Calculated properties

We ran HSE06 hybrid DFT on interstitial O near the interface of HfO2/SiO2 on Si0.5Ge0.5(001) strained to Si (0.1 Å into the amorphous SiO2 from interface 1, the upper (001) face of Si0.5Ge0.5 against SiO2, bonded to 2 Si at charge 0, bonded to 2 Si at charge -2) (remark: one site in one model; one charge is only metastable; the defect moves or rebonds away from this site; not converged with the cell's size; this method missed its lab check) and found that its -1/-2 CTL relative to the Si0.5Ge0.5 VBM is 0.96 eV, its (-1/-2) charge transition level below the CBM of Si0.5Ge0.5 is -0.23 eV, its -1/-2 trap level above the valence band edge of amorphous SiO2 is 5.45 eV, its trap depth below the conduction band of amorphous SiO2, -1/-2 transition is 2.02 eV, its -1/-2 trap level above the valence band edge of amorphous HfO2 is 4.67 eV and its trap depth below the conduction band of amorphous HfO2, -1/-2 transition is 0.88 eV.
We ran r2SCAN meta-GGA on F added to a regular Si-Si bond near the interface of SiO2 on unstrained Si0.5Ge0.5(001) (depth in Si0.5Ge0.5 = 0.7 Å, relative to interface 2) (remark: one site in one model; the passivant doesn't stay bonded at the defect; the same calculation in HSE06 missed its lab check) and found that its +1/-1 CTL relative to the Si0.5Ge0.5 VBM is 0.15 eV.